DFT results

We ran r2SCAN on Mn3Fe4Co8Ga in Pm-3m and found that its largest atomic moment is 3.19 μB, its magnetisation is 2.06 T, its size of the spin polarisation at Fermi level is 10 % and its lead of parallel spins over the best other order is 248 meV per magnetic atom.
When rhombohedral CuNi₃Co₃Si₁₄ in R3 (spin-orbit: if heavy) is calculated with r2SCAN, the resistivity at 300 K of a square wire 8 nm wide in r2SCAN, with any correction for spin-orbit coupling is 27.3 μΩ cm.
When tetragonal ZnNb₃Zr in P4mm is calculated with PBEsol, the bulk modulus is 149 GPa.
When YSbSe3 in Pnma is calculated with r2SCAN, the density is 5.59 g/cm³, the energy above competing phases is 42 meV/atom and the cohesive energy is 4.05 eV/atom.
We ran r2SCAN on triclinic Al₃Ga₃Os₅Ru₄Si₉ in P1̄ and found that its magnetic moment is 0.00 μB per atom.
We ran r2SCAN+rVV10 on orthorhombic InK₅S₄ in Pbca and found that its magnetic moment is 0.00 μB per atom.
We ran r2SCAN+rVV10 on monoclinic MnSb₂S₄ in C2/m and found that its formation energy is -0.54 eV per atom.
We ran r2SCAN+rVV10 on monoclinic InRbSb₄ in C2 and found that its formation energy is -0.26 eV per atom.